Crystal; System; Theory; Remark; log10 of the net rate per site in s⁻¹ at 150 °C, ignoring competing reactions; log10 of the net rate per site in s⁻¹ at 250 °C, ignoring competing reactions; log10 of the net rate per site in s⁻¹ at 350 °C, ignoring competing reactions
OH-terminated amorphous SiO2 (4.1 OH nm⁻²); "reaction O-H* + HfCl4 → O-HfCl3* + HCl at a full inhibitor layer of 2,2,6,6-tetramethyl-3,5-heptanedione (enol) (bound by Hthd + OH* → C11H19O2* + H2O; 1.4 per nm²), less one molecule per cell,, in-plane cell area 1.45 nm², pressure of the gas 10 Pa"; transition-state theory on rev-vdW-DF2//r2SCAN+rVV10; "not checked against measurements; one patch of a glass that a learned potential made; the slab has a lower form; with estimated vibrations"; 4.2; 4.1; 4.1